Computed values

Formula & Symmetry & Case & Method & Remark & E$_f$ [eV/atom] \\
\hline
Nb3HfV2GeSi2 & Amm2 & - & SevenNet-l3i5 (machine-learned potential) & - & -0.50 \\
Mg2 Pd5 Pt7 Sc2 & I$\bar{4}$2m, No. 121 & - & LDA & doubtful: it includes the strain energy of another functional's geometry & -0.78 \\
Hf4PdCu & P4/mmm & - & PBEsol & - & -0.33 \\
Br10 Co1 Y6 & P$\bar{1}$, No. 2 & - & r2SCAN+rVV10 & doubtful: it includes the strain energy of another functional's geometry & -1.97 \\
Bi3 Ga1 S3 Se3 & Pm, No. 6 & - & vdW-DF3-opt2 & doubtful: it includes the strain energy of another functional's geometry & -0.43 \\
Be1 Cd3 Se4 & P$\bar{4}$3m, No. 215 & - & LDA & - & -0.58 \\
HfTaNb2C4 & R3m & - & HSE06 & doubtful: it includes the strain energy of another functional's geometry & -0.81 \\
Mn2CoB2 & Cmmm & - & PBEsol & - & -0.38 \\
Pb4 S5 Se2 Sn4 Te1 & Immm, No. 71 & - & LDA & doubtful: it includes the strain energy of another functional's geometry & -0.44 \\
As1 Bi3 Mg4 Rb4 & I4mm, No. 107 & - & r2SCAN+D4 & doubtful: it includes the strain energy of another functional's geometry & -0.65 \\
Cd3 Hg4 S6 Te4 Zn3 & Cm, No. 8 & - & PBEsol & - & -0.37 \\
Hf5 Mn1 Rh4 & P4/mmm, No. 123 & - & HSE06 & doubtful: it includes the strain energy of another functional's geometry & -0.72 \\
Ge4 Ni2 Pd1 Pt1 & Pm, No. 6 & - & MACE-MPA-0 (machine-learned potential) & - & -0.39 \\
Bi1 O7 Sb1 Si2 & C2, No. 5 & - & r²SCAN & - & -2.25 \\
Au2CdO4 & I41/a & - & MACE-MPA-0 (machine-learned potential) & - & -0.55 \\
scandium niobate (ScNbO$_4$) & I4$_1$/a, No. 88 & - & LDA & doubtful: it includes the strain energy of another functional's geometry & -3.47 \\
ordered AlP$_{0.4}$Sb$_{0.6}$ & I$\bar{4}$m2, No. 119 & - & PBEsol & - & -0.24 \\
InSbSSe2 & P3m1 & sheet, 1 layer & rVV10 & - & -0.35 \\
In4Ga2ScAlO12 & P1 & - & MACE-MPA-0 (machine-learned potential) & - & -2.13 \\
Co6 Nb1 Ni6 Ta1 W2 & Imm2, No. 44 & - & PBEsol & - & -0.22 \\
Be1 Hg3 S1 Te3 & R3m, No. 160 & - & SevenNet-0 (machine-learned potential) & - & -0.23 \\
Br5 Cs2 Li2 Na1 & C2/m, No. 12 & - & PBEsol & - & -1.77 \\
Mg2 O1 S4 Zn3 & C2, No. 5 & - & HSE06 & - & -1.34 \\
Ag1 Ga5 Mg4 & P4/mmm, No. 123 & - & r2SCAN+SOC & doubtful: it includes the strain energy of another functional's geometry & -0.09 \\
Ac4 Br1 Cl3 O4 & I4mm, No. 107 & - & r²SCAN & - & -3.48 \\
Ag3 Au4 In2 & C2/m, No. 12 & - & HSE06 & - & -0.14 \\
ordered Ta$_{0.25}$Nb$_{0.75}$Ru$_3$ & Im$\bar{3}$m, No. 229 & - & LDA & doubtful: it includes the strain energy of another functional's geometry & -0.12 \\
Cu4 Ir1 Ta1 & F$\bar{4}$3m, No. 216 & - & HSE06 & - & -0.14 \\
Cd2 S4 Se1 Zn3 & P1, No. 1 & - & WC & doubtful: it includes the strain energy of another functional's geometry & -0.68 \\
Ge3 Nb2 Si1 Ta4 Zr2 & I4mm, No. 107 & - & PBEsol & - & -0.55 \\
As1 Bi1 Se3 & R3m, No. 160 & - & mBEEF & doubtful: it includes the strain energy of another functional's geometry & -0.12 \\
Ni8 Zr1 & I4/mmm, No. 139 & - & PBEsol & - & -0.16 \\